{"compound": "gas-phase dissociation ZrCl(OMe) → ZrCl + OCH3", "method": "B2GP-PLYP-D3(BJ)//ωB97X-D3(BJ)", "remark": "not checked against measurements; a ground state's spin is unsure", "bond dissociation energy at 0 K [eV]": 5.39}
{"compound": "Al2Cu", "space_group": "I4/mcm, no. 140", "system": "vanadium replacing Cu", "method": "PBEsol", "remark": "not checked against measurements; it's magnetic in only some functionals", "formation energy relative to the most stable V site in the extreme Cu-rich limit, where a native defect has zero formation energy [eV]": 0.91, "formation energy relative to the most stable V site in the extreme Al-rich limit, where a native defect has zero formation energy [eV]": 0.00, "formation energy relative to the most stable V site, at the midpoint of the chemical potential range [eV]": 0.25}
{"compound": "amorphous In-Ga-Zn oxide (In:Ga:Zn = 1:1:4)", "system": "Zn atom (bonded to 4 O; 2.42 Å from the defect) at interstitial H (charge -1; as a hydroxyl; nearest metals Zn at 2.2 Å, Zn at 2.4 Å, Zn at 2.4 Å, Ga at 2.6 Å and In at 2.9 Å)", "method": "r2SCAN", "remark": "such values missed their lab check; a learned potential made the glass; it may ionize in a larger cell; metals trap two of the electrons, and in HSE06 such forms are almost never as stable as charge +1", "⁶⁷Zn C_Q [MHz]": 10.0, "EFG asymmetry parameter η": 0.46}
{"compound": "Al3Zr3C5", "space_group": "P63/mmc, no. 194", "system": "r2SCAN structure", "method": "r2SCAN+SOC + Boltzmann transport with a constant mean free path", "remark": "the same calculation in r2SCAN missed its lab check; so anisotropic that a polycrystal's value can lie far from the mean; numerically unsure, as it hardly conducts in one direction", "apparent Hall density at T = 295 K based on the magnitude of the average RH [×10²² cm⁻³]": 1.18}
{"compound": "amorphous Hf2Si2O5N2", "system": "reaction Hf-N + H2O → Hf-OH + H-N of one molecule with one Hf-N bond, at one 2.12 Å bond picked as typical, with the attacked Hf bonded to 3 O and 2 N, and the leaving N to 1 Si and 2 Hf at angles of 99° and 135° to the bond", "method": "r2SCAN on r2SCAN+rVV10 geometries", "remark": "barely checked against measurements; a learned potential made the glass; probably about 0.2 eV too low, to judge by coupled cluster on molecules; the search is unsure in glasses with a metal; the attacked bond doesn't fully break", "reaction barrier measured from the free molecule and the empty glass [eV]": 0.89, "activation barrier ΔE‡ referenced to the molecule's most stable precursor state at the bond [eV]": 0.43}
{"compound": "F-doped In2O3 (Ia-3, 9.5×10²⁰ cm⁻³, 2.08% of O sites substituted)", "system": "periodic array of neutral dopants, at the undoped r2SCAN lattice, no spin-orbit coupling", "method": "TASK on r2SCAN geometries", "remark": "not checked against measurements", "host-core-aligned shift of the valence band maximum (VBM) with doping [eV]": -0.029, "unfolded spectral weight of the valence band maximum [%]": 97, "F character of the VBM [%]": 0.0, "change in CBM energy due to doping, with the host atom cores as reference [eV]": -0.108, "retained spectral weight at the conduction band minimum (CBM) [%]": 99, "F contribution to the conduction band minimum [%]": 0.4}
{"compound": "gas-phase reaction SiMe3(CH2Ph) → SiMe3 + CH2Ph", "method": "r2SCAN-D4//PBE0-D3(BJ)", "DH_298 (bond dissociation enthalpy) [kJ mol⁻¹]": 301.2}
{"compound": "gas-phase dissociative ionization e⁻ + SnMe3(NHtBu) → SnMe3 + NHtBu⁺ (rearranged) + 2 e⁻", "method": "PBE0-D3(BJ)//ωB97X-D3(BJ)", "remark": "not checked against measurements", "thermodynamic threshold energy at 0 K [eV]": 7.86}
{"compound": "isolated neutral C–Xe atom pair", "system": "lowest electronic state found, relative to the separate atoms", "method": "scalar-relativistic ωB97M-V", "remark": "not checked against measurements", "pair potential V(r) at r = 1 Å [eV]": 72.02, "pair potential V(r) at r = 1.1 Å [eV]": 46.97, "pair potential V(r) at r = 1.2 Å [eV]": 30.28, "pair potential V(r) at r = 1.3 Å [eV]": 19.39, "pair potential V(r) at r = 1.4 Å [eV]": 12.37, "pair potential V(r) at r = 1.5 Å [eV]": 7.868}
{"compound": "gaseous InMe2(NHMe)", "system": "name: dimethyl(methylamido)indium", "method": "PBE0-D3(BJ)//ωB97X-D3(BJ)", "remark": "not checked against measurements", "first vertical ionization energy [eV]": 7.83, "ionization energy (adiabatic) [eV]": 7.22, "adiabatic electron affinity (EA_a) [eV]": 0.23, "VDE of the anion [eV]": 0.95}
{"compound": "gaseous In(allyl)Me", "system": "name: (allyl)(methyl)indium", "method": "ωB97M-V//ωB97X-D3(BJ)", "remark": "a structure keeps a stray imaginary mode", "C(2p) character of the attached electron's orbital at the anion's equilibrium geometry [%]": 38, "In(5s) character of the attached electron's orbital at the anion's equilibrium geometry [%]": 28, "In(5p) character of the attached electron's orbital at the anion's equilibrium geometry [%]": 25, "excess-electron orbital RMS radius (optimised anion) [Å]": 2.3}
{"compound": "addition MoO2Cl2(g) + NH3(g) → MoO(NH2)(OH)Cl2(g)", "method": "ωB97X-D3(BJ)", "Hirshfeld stockholder charge of the first reactant's molybdenum atom [e]": 0.89, "reacting H-N bond distance in reactant 2 [Å]": 1.01, "Mayer bond order of the second reactant's reacting hydrogen–nitrogen bond": 1.00}
{"compound": "a-Si3N4 surface bearing 4.3 NH2 groups and 4.3 NH groups per nm²", "system": "reaction C5H9O2* + H* → C4H10 + CO2* at a full inhibitor layer of pivalic acid (bound by tBuCOOH + NH2* → C5H9O2* + NH3; 3.4 per nm²), 1.16 nm² cell", "method": "r2SCAN+rVV10", "remark": "this method missed its lab check on layers' densities and losses; a higher saddle may lie on the way; an unconfirmed saddle; its edge-sharing tetrahedra may be unusually reactive; one patch of a glass that a learned potential made; the product isn't quite the equation's; the saddle may be that of another motion; the slab has a lower form", "Ea [eV]": 4.20}
{"compound": "Zn(C2H5)F* on Rh(111)", "method": "optB88-vdW//rev-vdW-DF2", "remark": "the same calculation in rev-vdW-DF2 missed its lab check on binding energies; some starts fell apart, so it may be short-lived", "G_ads (harmonic), 10 Pa, 200 °C [eV]": -0.19, "G_ads (harmonic), 10 Pa, 300 °C [eV]": 0.05, "G_ads (harmonic), 10 Pa, 400 °C [eV]": 0.28}
{"compound": "amorphous Al2O3 with 7.2 OH per nm²", "system": "reaction O-[C4H12NSi]* + MoCp2H2 → O-MoH(C5H5)2* + [C4H12NSi]H (MoCp2H2 = bis(cyclopentadienyl)dihydridomolybdenum) at a full inhibitor layer of bis(dimethylamino)dimethylsilane (bound by SiMe2(NMe2)2 + H* → SiC4H12N* + C2H7N; 1.8 per nm²), less one molecule per cell,, 1.11 nm² cell, gas at 10 Pa", "method": "transition-state theory on HSE06-D3(BJ)//r2SCAN+rVV10", "remark": "not checked against measurements; from a constrained structure, not a true saddle; one patch of a glass that a learned potential made; the slab has a lower form; with estimated vibrations", "log10 of the net turnover frequency in s⁻¹ at 150 °C, neglecting competing reactions": -28.5, "log10 of the net turnover frequency in s⁻¹ at 250 °C, neglecting competing reactions": -22.7, "log10 of the net turnover frequency in s⁻¹ at 350 °C, neglecting competing reactions": -19.3}
{"compound": "electron-induced heterolytic cleavage CH2SH → H2CS⁺ + H⁻ in the gas phase", "system": "parent molecule: sulfanylmethyl radical", "method": "r2SCAN-D4//ωB97X-D3(BJ)", "remark": "not checked against measurements", "thermodynamic threshold energy at 0 K [eV]": 10.55}